r²SCAN run on PbSi2 [P3m1] finished: bulk modulus B = 59 GPa
vdW-DF-C09 run on In3GaAl2N6 [P3m1] finished: electron band mass = 0.11 m₀
PBEsol run on Pt2NiCu9 [P4/mmm], +1.2% shear strain between [001] and [100] finished: mean nearest-neighbour distance = 2.520 angstrom, d_min(Pt–first shell) = 2.571 angstrom, maximum first-shell bond length around platinum = 2.608 angstrom
PBE run on LiZr2NiIn [Cmmm], +0.5% biaxial strain in the (001) plane finished: maximum first-shell bond length around zirconium = 3.521 angstrom, (001) out-of-plane strain = -0.523 %
PBE run on Co2Cu2InGa [P-6m2] finished: V/N = 13.6 Å^3/atom
PBE run on NbTaAl2O8 [Cm] finished: V/N = 12.1 Å^3/atom
PBEsol run on ScGe2InTe5 [P3m1] (remark: doubtful) finished: D(E) averaged from about 0.2 eV below to about 0.2 eV above EF = 0.148 states/eV per atom
r2SCAN+rVV10 run on MgMnS2 [P-4m2] finished: V/N = 21.8 Å^3/atom
SevenNet-l3i5+D3(BJ) (machine-learned potential) run on YInGa2O6 [P-3m1] finished: single-crystal elastic constant C44 = 93.84 GPa, Poisson's ratio (Hill) = 0.318, longitudinal sound speed in the polycrystalline material = 6.571 km/s, transverse sound velocity vt of the polycrystalline aggregate = 3.396 km/s, elastic Debye temperature θD = 492.0 K
PBE run on C15 W2Hf, uniaxial strain ∥ [111]: +2% finished: D(E) averaged from about 0.2 eV below to about 0.2 eV above EF = 0.431 states/eV per atom, strain energy per atom = 5.981 meV atom⁻¹, σ (uniaxial, tension positive) = 5.336 GPa
PBE+U run on RbFeB3O6 [P-1] finished: net magnetic moment μ = 0.36 μ_B/atom
r2SCAN+rVV10 run on NiSb2F12 [P-1] (remark: doubtful) finished: electron band mass = 3.23 m₀
PBEsol run on Mg3Zn5S7Se [P3m1], -2% biaxial strain in the (11-20) plane finished: strain energy per atom = 5.856 meV atom⁻¹, avg. in-plane stress (+ = tension) = -2.133 GPa
PBEsol run on ordered PbTe0.5S0.5 [Fmmm], P = 4 GPa finished: lattice constant a = 7.470 angstrom, b-axis lattice constant = 10.74 angstrom, unit-cell edge length c = 10.12 angstrom, density ρ = 9.387 g/cm³, mean nearest-neighbour distance = 3.008 angstrom, mean first-shell distance ⟨R⟩ for the Pb site = 3.250 angstrom
PBE run on AlB3N2P2, sheet, biaxial strain ε∥ = -1.5% (remark: doubtful) finished: ionization potential (IP) = 5.03 eV
WC run on MoNiBa2Se6 [Fm-3m] (remark: doubtful) finished: highest spin magnetic moment among all atomic sites = 0.666 μB